Simulation summary

cubic Si3N4, silicon-site rhodium (RhSi) (4-fold site), 4.17% Rh by PBEsol+SOC => M_tot per cell 0.998 μ_B, maximum local spin moment 0.551 μ_B, largest absolute orbital contribution to an atom's magnetic moment 0.037 μ_B
MnCoFe6Pt2Ni6 (Cm) by HISS => total magnetic moment per atom 1.92 μB per atom
Cs2GeCl5I (I4mm) by r2SCAN => elastic constant C33 14.46 GPa, elastic constant C44 8.03 GPa, νH 0.266, aggregate compressional wave velocity VP 2.386 km s⁻¹, vt (polycrystal) 1.347 km s⁻¹, Debye temperature from elastic constants 138.8 K
trigonal Na3InCl6(0001), 6.2 Å film by HSE12s => calculated direct gap Eg,dir 5.668 eV